Calculated properties

O vacancy with added 2 H near the interface of amorphous Al2O3 on ZnO(11-20), in the ZnO, 0.5 Å away from interface 1; TASK (remark: one site in one model; a metastable level in HSE06; the passivant doesn't stay bonded at the defect; a nearby site is lower; a lower state of another sort isn't counted; the same calculation in HSE06 missed its lab check); thermodynamic charge transition level ε(+4/+3) referenced to the ZnO valence band maximum 0.97 eV